First-principles data

Within PET-OMat-S (machine-learned potential), ScIrGa2 (space group Cmcm) (at 3 GPa) is found to have a lowest optical phonon at the zone centre (negative if imaginary) of 73.04 cm⁻¹.
AlGa₂BP₄ (space group P3m1) was studied in r2SCAN+SOC, where its calculated smallest direct gap equals 0.915 eV.
ordered In₀.₂Ga₀.₆Al₀.₂Sb (space group R3m) ((0001) in-plane biaxial strain of +2%) was studied in r2SCAN+SOC, where its energy relative to the unstrained cell equals 8.105 meV/atom and its mean in-plane stress, positive in tension equals 2.064 GPa.
RbPt2Se3 (space group R-3m) was studied in r2SCAN+D3(BJ), where its energy of formation equals -0.73 eV per atom.